HSE06 on r2SCAN geometries predicts that an O atom (bonded to 4 Ga; 2.91 Å from the defect) at an O vacancy holding one H (charge +1; as H on metal; the missing O was bonded to 3 Ga; nearest metals Ga at 1.7 Å, Ga at 2.7 Å, Ga at 2.8 Å, Ga at 3.1 Å and Ga at 3.4 Å) in amorphous Ga-Zn-O with Ga:Zn = 5:1 (remark: such values missed their lab check; a learned potential made the glass) has a ¹⁷O quadrupole coupling constant (C_Q) of 3.13 MHz.

LAK on r2SCAN geometries predicts that an O atom (bonded to 2 In and 1 Zn; 3.87 Å from the defect) at an O vacancy (charge +2; the missing O was bonded to 3 In and 1 Zn; nearest metals In at 2.0 Å, Zn at 2.4 Å, In at 2.5 Å, In at 2.6 Å and Zn at 3.2 Å) in amorphous In-Zn-O with In:Zn = 2:1 (remark: such values missed their lab check; a learned potential made the glass) has a ¹⁷O quadrupole coupling constant (C_Q) of 4.51 MHz.